Computed values

At the DFT-PBEsol level, scheelite GeHfO4 shows a PBEsol orientation-averaged coefficient of linear thermal expansion α at room temperature in the full quasiharmonic approximation of 5.0 ppm/°C and a degree of compensation of positive thermal expansion by NTE modes at room temperature, calculated with PBEsol of 0.0 %.

At the DFT-r2SCAN level, tetragonal LaLiO4Rh in I4/mcm, #140 shows a magnetic moment of 0.00 μ_B/atom.